DFT results

Substitutional zirconium on the zinc site in Cu2ZnGeTe4 (I-4, No. 82) (1 in 4) was studied in HSE06 (remark: doubtful: the moment doesn't fit the electron count, so bands are partly filled on this k-mesh), where its calculated width of the largest electronic gap close to EF equals 0.389 eV, its calculated energy gap between occupied and unoccupied states equals 0.000 eV, its total magnetization of the cell equals 0.750 μ_B and its maximum atom-resolved spin moment equals 0.436 μ_B.
Measurements on CdS (F-43m) find a band gap of 2.42 eV (sphalerite, 298 K). zinc blende cadmium sulfide was studied in PBE0, where its calculated width of the largest electronic gap close to EF equals 2.759 eV and its calculated energy gap between occupied and unoccupied states equals 2.759 eV.
In the lab, Si0.8C0.2 (alloy, amorphous) shows a band gap of 2.0 eV (film, plasma-deposited from SiH4 and C2H4). Bi substituting for Si (site 4 of 5) in Si4C (C2) (1 in 32) was studied in r2SCAN+D4+SOC, where its calculated width of the largest electronic gap close to EF equals 0.462 eV and its calculated energy gap between occupied and unoccupied states equals 0.000 eV.
Substitutional lutetium on the calcium site (4-fold site) in Ca2LaTaO6 (Pc, No. 7) (1 in 8) was studied in optB88-vdW, where its calculated width of the largest electronic gap close to EF equals 4.244 eV and its calculated energy gap between occupied and unoccupied states equals 0.000 eV.